Compound & Symmetry & Case & Method & Remark & Result & experiment \\
\hline
cubic PbTiO3 & Pm-3m & at 8 GPa & PBE & without LO-TO splitting & highest optical phonon frequency at Γ 505 1/cm & PbTiO3 (tetragonal, P4mm) at ambient pressure: highest zone-centre phonon 794 cm⁻¹ (single crystal, A1(LO3) mode, Raman) \\
CsCl-type CoAl & - & +4.5% [111] uniaxial strain, lateral dimensions fixed & PBEsol & - & mean nearest-neighbor separation 2.457 Å; distance from aluminum to the closest atom in its first coordination shell 2.457 Å; longest Al–neighbour distance in the first coordination sphere 2.555 Å & - \\
BaZrGe$_2$O$_7$ & Imma & - & SevenNet-l3i5+D3(BJ) (machine-learned potential) & - & lowest optical phonon frequency at Γ (imaginary shown as negative) -148.4 1/cm & - \\
SnSiPAs & R3m & - & rev-vdW-DF2 & doubtful & density of states within about 0.2 eV of the Fermi energy 0.297 states/eV per atom & - \\